LDA gives Os2P2NF (Pc) (remark: doubtful: the gap is so narrow that the bands may be inverted) a m<sub>h</sub>* (harmonic average over directions) of 0.636 m₀.

rev-vdW-DF2 gives hexagonal ordered MoSe<sub>0.5</sub>Te<sub>1.5</sub> (P-6m2) (ε<sub>biax</sub> = -2% in the (0001) plane) (remark: doubtful: the gap is so narrow that the bands may be inverted) a m<sub>h</sub>* (harmonic average over directions) of 0.921 m₀.

PBE predicts that InScN2 (P3m1) (remark: doubtful) has a m<sub>h</sub>* (harmonic average over directions) of 0.548 m₀.

PBEsol gives NaK2AsCl6 (Fm-3m, No. 225) (at 2 GPa) a m<sub>h</sub>* (harmonic average over directions) of 2.045 m₀.

PBE+D3(BJ) gives orthorhombic ordered Sn<sub>0.25</sub>Ge<sub>0.75</sub>O<sub>2</sub> (Immm) (+1.6% uniaxial deformation along [010]) a m<sub>h</sub>* (harmonic average over directions) of 1.374 m₀.

optB88-vdW gives orthorhombic Ag<sub>2</sub>PbGeTe<sub>4</sub> (Ama2) (ε<sub>biax</sub> = -1.6% in the (001) plane) a m<sub>h</sub>* (harmonic average over directions) of 0.226 m₀.

PBEsol gives orthorhombic Pb<sub>2</sub>ZrTiO<sub>6</sub> (Pmm2) (ε<sub>biax</sub> = +1.6% in the (001) plane) (remark: doubtful) a m<sub>h</sub>* (harmonic average over directions) of 0.538 m₀.

PBE gives monoclinic Sn<sub>2</sub>Ge<sub>3</sub>SiN<sub>8</sub> (Pm) (+2% biaxial strain in (001), no Poisson relaxation) (remark: doubtful) a m<sub>h</sub>* (harmonic average over directions) of 1.941 m₀.